We ran r2SCAN+rVV10 on the neutral sulfur vacancy in orthorhombic ZrSnS3 (space group Pnma, orthorhombic) (Wyckoff position 4c at (0.27, 0.25, 0.22), S-rich limit) and found that its unrelaxed formation energy is 3.24 eV and its change of net moment is 0.0 μB.